DFT results

Calculations on Fe incorporated on the Ni sublattice (FeNi) in Ni2Mn3O8 (C2/m, monoclinic) (1 in 8) with PBEsol (remark: doubtful: the moment doesn't fit the electron count, so bands are partly filled on this k-mesh) yield a total spin magnetic moment of the cell of 17.78 μB and a largest local spin magnetic moment μ_spin of 3.304 μB.
Calculations on a neutral Mn vacancy in CoMnO3 (R-3) (40-atom cell) with Hartree-Fock yield a total spin magnetic moment of the cell of 7 μB and a largest local spin magnetic moment μ_spin of 3.924 μB.
With HSE06, we obtain for the (10-10) Ca6NiSb2 surface (P-62m, hexagonal) (14.2 Å film) a vacuum work function of 2.81 eV.
Calculations on Y incorporated on the W sublattice (YW) in tungstenite (WS2) (P63/mmc, hexagonal) (1 in 8) with MACE-MPA-0+D3(BJ) (machine-learned potential) yield a substitution energy E_sub of 0.49 eV.
With PBEsol, we obtain for the (010) LiSeAsS surface (Cm, monoclinic) (7.9 Å film) a VBM depth below vacuum of 5.29 eV.
With r²SCAN, we obtain for the (110) Ta8Au surface (I4/mmm, tetragonal) (6.8 Å film) an E_surf of 3.05 J m-2.
Calculations on CrAg3S4 (Fmm2, orthorhombic) with OFR2 yield a calculated bandgap of 0.00 eV.
With HSE06, we obtain for the (100) CdHg2Se2Te surface (Cmc21, orthorhombic) (13.2 Å film) (remark: doubtful: it includes the strain energy of another functional's geometry) an E_surf of 0.12 J m-2.
Calculations on the (010) MgCd2Hg2Te5 surface (Imm2, orthorhombic) (4.6 Å film) with r²SCAN yield an electron affinity of 3.65 eV.
Calculations on the (001) α-NaVO3 surface (11.1 Å film) with r²SCAN yield a VBM depth below vacuum of 7.13 eV.
With r²SCAN, we obtain for MnAu2Sn6 (Immm) a net magnetic moment μ of 0.38 μB/atom.
Calculations on the (110) BaSiF6 surface (Fm-3m, cubic) (9.0 Å film) with PET-MAD-S 1.6 (machine-learned potential) yield an E_surf of 0.54 J m-2.